Simulation summary

Compound; Symmetry; Case; Functional; Remark; Result
intermetallic Co₂NiAl₃; P4/mmm; neutral N interstitial (Nᵢ), 24-atom cell; mBEEF; -; DOS near E_F (about ±0.4 eV) 0.447 states/eV per atom
YbMgGe (ytterbium magnesium germanide); Pnma; neutral Mg-on-Ge antisite defect (Mg_Ge), 24-atom cell; GGA-PBEsol; -; DOS near E_F (about ±0.4 eV) 4.223 states/eV per atom
TaB₂ (tantalum diboride); P3̄m1; Mg-on-Ta substitution (Mg_Ta), 1 in 18; r²SCAN+SOC; -; DOS near E_F (about ±0.4 eV) 0.290 states/eV per atom
fcc elemental iron; Fm3̄m; substitutional Pt (Pt_Fe), 1 in 27; HISS; -; "DOS near E_F (about ±0.4 eV) 0.485 states/eV per atom; spin polarisation of the electronic states near the Fermi level -49.26 %; net magnetic moment of the simulation cell (spin only) 80.69 μB; maximum spin magnetic moment on a single atom 3.244 μB"
Fe5Si3; Im-3m; Mn substituting for Fe (next to 8 Fe), 20% Mn; HSE; -; "DOS near E_F (about ±0.4 eV) 0.201 states/eV per atom; spin polarisation of the electronic states near the Fermi level 95.83 %; net magnetic moment of the simulation cell (spin only) 3 μB; maximum spin magnetic moment on a single atom 3.308 μB"
La2Pt4Zn3Al; P-4m2; -; r²SCAN; -; DOS near E_F (about ±0.4 eV) 0.555 states/eV per atom
Sc₆Zn₅Si (scandium zinc silicide); Cmmm; neutral Sc-on-Zn antisite defect (Sc_Zn) (site 2 of 3), 36-atom cell; BEEF-vdW; -; DOS near E_F (about ±0.4 eV) 0.878 states/eV per atom
ScTi3; Pmmn; neutral Ti vacancy (site 1 of 2), 32-atom cell; HSE; -; DOS near E_F (about ±0.4 eV) 0.802 states/eV per atom
YOs₃B₂ (yttrium osmium boride); P6/mmm; neutral Os-on-Y antisite defect (Os_Y), 36-atom cell; GGA-PBEsol; -; DOS near E_F (about ±0.4 eV) 0.558 states/eV per atom
PtInF₆ (platinum indium fluoride); P1̄; neutral vacant F site (Va_F) (site 2 of 3), 32-atom cell; GGA-PBEsol; doubtful: the average over energy may be far from the value at the Fermi level itself, and can even change the other way; DOS near E_F (about ±0.4 eV) 0.278 states/eV per atom
ScHf2Zr4Ti; P4/mmm; neutral Sc-on-Hf antisite (next to 4 Ti and 8 Zr), 32-atom cell; r²SCAN; -; DOS near E_F (about ±0.4 eV) 1.394 states/eV per atom
intermetallic MgLaCuZn; F4̄3m; neutral vacant Mg site (Va_Mg), 32-atom cell; r²SCAN+rVV10+SOC; -; DOS near E_F (about ±0.4 eV) 0.500 states/eV per atom
intermetallic WMoRuNi; Pmm2; Fe-on-Mo substitution (Fe_Mo), 1 in 8; HSE; -; DOS near E_F (about ±0.4 eV) 0.649 states/eV per atom
intermetallic CuIn; P6₃/mmc; -; optB88-vdW; doubtful; DOS near E_F (about ±0.4 eV) 0.383 states/eV per atom
Hf₂Ge (hafnium germanide); I4/mcm; -; rMS-RPBEl; -; DOS near E_F (about ±0.4 eV) 0.463 states/eV per atom
intermetallic WPt₆Au; P4/mmm; neutral Pt-on-W antisite defect (Pt_W), 32-atom cell; r²SCAN; -; DOS near E_F (about ±0.4 eV) 0.825 states/eV per atom
CoPtNi2; P4/mmm; -; r²SCAN+rVV10; -; "DOS near E_F (about ±0.4 eV) 0.886 states/eV per atom; spin polarisation of the electronic states near the Fermi level -70.50 %; maximum spin magnetic moment on a single atom 2.109 μB"
Ti₆PtNiSi₈ (titanium platinum nickel silicide); Pm; neutral Pt-on-Si antisite defect (Pt_Si) (site 4 of 8), 32-atom cell; optB86b-vdW; -; DOS near E_F (about ±0.4 eV) 0.647 states/eV per atom
L12 AuCu₃; -; -; optB88-vdW; -; DOS near E_F (about ±0.4 eV) 0.284 states/eV per atom
intermetallic MoPt₉Cu₂; P4/mmm; -; r²SCAN+D3(BJ)-ATM; -; DOS near E_F (about ±0.4 eV) 0.915 states/eV per atom
γ-trititanium pentaoxide; -; B-on-O substitution (B_O) (site 1 of 3), 1 in 20; HSEsol; -; DOS near E_F (about ±0.4 eV) 0.245 states/eV per atom
Pd₂AgSe₄ (palladium silver selenide); I4₁/amd; -; HISS; -; DOS near E_F (about ±0.4 eV) 0.416 states/eV per atom
Ti8NbWN10; Cmmm; -; r²SCAN; -; DOS near E_F (about ±0.4 eV) 0.439 states/eV per atom
6R-tantalum(IV) selenide; R3m; Au-on-Ta substitution (Au_Ta) (site 1 of 2), 1 in 8; r²SCAN+D3(BJ); -; DOS near E_F (about ±0.4 eV) 0.511 states/eV per atom
Y6C2N; C2/m; neutral C-on-N antisite, 36-atom cell; optPBE-vdW; -; DOS near E_F (about ±0.4 eV) 0.800 states/eV per atom
Ag5Al6; C2/m; -; GGA-PBEsol; -; "DOS near E_F (about ±0.4 eV) 0.298 states/eV per atom; VRH shear modulus G 43.06 GPa; Hill Young's modulus E_H 113.4 GPa; Poisson's ratio (Voigt–Reuss–Hill average) 0.316; aggregate compressional wave velocity V_P 4.959 km s⁻¹; speed of sound (shear waves, polycrystal) 2.570 km s⁻¹"
intermetallic RuIr₃; P4/mmm; neutral vacant Ir site (Va_Ir) (next to 12 Ir), 32-atom cell; AM05; -; DOS near E_F (about ±0.4 eV) 0.948 states/eV per atom
NbFe2; Fd-3m; -; GGA-PBEsol; -; "DOS near E_F (about ±0.4 eV) 1.337 states/eV per atom; spin polarisation of the electronic states near the Fermi level -4.09 %; maximum spin magnetic moment on a single atom 0.997 μB"
intermetallic YAg₅; F4̄3m; neutral Ag-on-Y antisite defect (Ag_Y), 24-atom cell; HISS; -; DOS near E_F (about ±0.4 eV) 0.369 states/eV per atom
intermetallic Mg₃Sc₄Ru; P4/mmm; neutral Ar interstitial (Arᵢ), 32-atom cell; GGA-PBEsol; -; DOS near E_F (about ±0.4 eV) 0.818 states/eV per atom
intermetallic Sr₂MgGa₇; P4̄m2; -; WC; -; DOS near E_F (about ±0.4 eV) 0.276 states/eV per atom
Ge₃Bi₂Te₆; Cm; -; SG4; -; DOS near E_F (about ±0.4 eV) 0.241 states/eV per atom